| Compound | Case | Functional | Wiberg bond order between the central Ge and the leaving N | Central Ge atomic charge (IAO) [e] | Partial charge on the leaving nitrogen from intrinsic atomic orbital analysis [e] | Ge–O Wiberg index for the newly created bond |
|---|---|---|---|---|---|---|
| fourth intermediate in the aqueous cleavage of the Ge-N bond of GeF3-NHGe(OH)3 (a cluster model of the oxidised surface of a nitride of Ge) by HF2⁻ | 3 further explicit waters, etchant at 1 mol/L, associative path; at this point: adduct | ωB97M-V/SMD//B3LYP-D4 | 0.46 | 1.83 | -0.89 | 0.54 |